DFT results

TlGaSeTe (P4/mbm), (100) surface, 8.5 Å film / PW91 / electron affinity: 4.7 eV
Sr2ZrNbO6 (#225) / PBEsol (remark: doubtful: the cell and its end members may not have kept one structure) / energy of mixing from SrNbO3 and SrZrO3 in the Pm-3m structure: 15.47 meV/atom
ordered NbWS2.5Se1.5 (#6) / r2SCAN+D3(BJ) / lattice constant a: 5.697 Å / lattice constant b: 3.295 Å / lattice constant c: 12.61 Å / density: 6.668 g/cm³ / mean distance to the nearest neighbour: 2.463 Å / β of the conventional cell: 90.40 °
InGa5N6 (P3m1), neutral N vacancy (site 5 of 6), 36-atom cell, from the pure elements / SevenNet-l3i5 (machine-learned potential) / defect formation energy: 4.3 eV
Si7C (#215) / PBEsol / density of states within about 0.4 eV of the Fermi level: 0.094 states/eV per atom
MnNiSeTe (#156), (11-20)-oriented surface, 5.8 Å film / r2SCAN (remark: doubtful: it includes the strain energy of another functional's geometry) / surface energy: 0.5 J/m2
ordered GeS0.5Te0.5 (#8), (010)-oriented surface, 12.1 Å film / PBEsol / ionization energy: 5.0 eV
ordered Sc0.8In0.2N (#12), (100)-oriented surface, 4.6 Å film / r2SCAN / surface energy: 3.5 J/m2